Compound	Space group	System	Method	Remark	Formation enthalpy [eV/atom]
KTlPb2I6	Amm2, orthorhombic	1 + 1 superlattice	r²SCAN	-	-1.10
CoPtNi	P3m1, trigonal	-	GGA-PBE	doubtful: it includes the strain energy of another functional's geometry	0.02
ZrCrN2	P4/mmm	-	PET-OMat-S (machine-learned potential)	-	-1.06
ordered Hf0.25Zr0.25Ti0.5N	Cm, monoclinic	1 + 1 superlattice	GGA-PBE	doubtful: it includes the strain energy of another functional's geometry	-1.71